Calculated properties

Crystal; Case; Functional; Remark; Ev(doped) − Ev(undoped) for the lowest sublevel of the split edge [eV]; Spectral weight carried by the lowest component of the split valence band maximum [%]; Energy shift upon doping of the second-lowest component of the split valence band maximum [eV]; Share of the valence-band-edge spectral weight in the second-lowest split level [%]
Ru-substituted 2H-MoSe2 (P63/mmc, 4.17% of Mo replaced, N_Ru = 6.7×10²⁰ cm⁻³); bulk layered crystal, periodic neutral dopants, undoped r2SCAN+rVV10 lattice, site symmetry mm2, no SOC; LAK on r2SCAN+rVV10 geometries; "not checked against measurements; another form is close in energy, and other methods may prefer it"; -0.084; 84; 0.240; 12